First-principles data

Formula; Space group; System; Functional; Remark; Perpendicular offset Δz of F above the highest-lying atom of the film [Å]; d_min(F_ads–W) [Å]
WSi2; #139; free-standing (110) slab, 1.14 nm thick,, 5 layers of atoms, upper face decorated with ordered fluorine adatoms at an areal density of 5.6 nm⁻²; DFT (r2SCAN); magnetic here, unlike the bulk, perhaps spuriously; 1.94; 1.94